Simulation summary

When La2Ni4IrSn3 (P-4m2) is calculated with r²SCAN, the enthalpy of formation is -0.45 eV per atom.